Computed values

With DFT (PBE), we obtain for alpha-silicon nitride (space group P31c) (+2.4% equibiaxial strain in (0001), other strain components zero) an average nearest-neighbor distance of 1.763 Å, a distance from silicon to the closest atom in its first coordination shell of 1.755 Å and a maximum first-shell bond length around silicon of 1.785 Å. Calculations on rubidium hydroxide (space group P21/m) (-0.8% (001) biaxial strain) with B3LYP yield a calculated Eg of 4.89 eV. Calculations on a sheet of PbSe (+0.5% uniaxial strain in its plane, at right angles to a shortest lattice vector) with DFT (PBEsol) yield a wavenumber of the lowest-lying optical phonon at the Brillouin zone centre (negative if imaginary) of 35.64 cm-1. With DFT (PBE), we obtain for DyFeSn (space group Pnma) an enthalpy of formation of -0.34 eV/atom. Calculations on CsBaI3 (space group Pm-3m) with DFT (PBEsol) yield a theoretical density of 3.728 g/cm³, an average nearest-neighbor distance of 3.583 Å, a cell parameter a of 6.618 Å and a mean bond length between the Ba site and its 6 nearest neighbours of 3.309 Å. Experiment gives CsBaI3 (phase not stated) a density of 4.8 g/cm³ (single crystal, Eu-doped). With DFT (PBEsol), we obtain for an atomically thin sheet of W2Mo2S7Se (strained +0.5% along both in-plane axes) an electron band mass of 0.39 m_e. Calculations on Ge2NF (space group Aem2) (at 1.5 GPa) with PBE0@PBE yield a calculated Eg of 1.68 eV. Calculations on Zr6PdZn (space group Pm-3) with DFT (PBEsol) yield an enthalpy of formation of -0.24 eV/atom. Calculations on silicon-III (+1.5% (001) biaxial strain) with SCC-DFTB (tight binding) yield a wavenumber of the lowest-lying optical phonon at the Brillouin zone centre (negative if imaginary) of 172.2 cm-1. Calculations on Ba2FeNbO6 (space group P4/mmm) with CHGNet 0.3.0 (machine-learned potential) yield a mean atomic volume of 14.0 Å³/atom. With PET-OMAD-S (machine-learned potential), we obtain for CuAu-ordered AlInAs2 (space group P-4m2) (+0.8% uniaxial strain along [110]) an energy difference ΔE with respect to the unstrained lattice of 0.246 meV/atom and a longitudinal stress in uniaxial tension (+) or compression (−) of 0.404 GPa. With DFT (PBEsol), we obtain for lead iron tantalate (space group P4/mmm) (+2.4% (001) biaxial strain) (remark: not the ground state) a strain perpendicular to the (001) plane of -2.855 %.